DFT results

formula; symmetry; system; functional; magnetic moment on the Nb atom [Bohr magnetons]; relaxation volume ΔV_rel [Å3]; minimum Nb-B distance [Å]; minimum Nb-Hf distance [Å]
HfB2; P6/mmm; added Nb atom, having taken the site of one B, which it pushed off; DFT (r2SCAN); 0; 33.1; 1.99; 2.48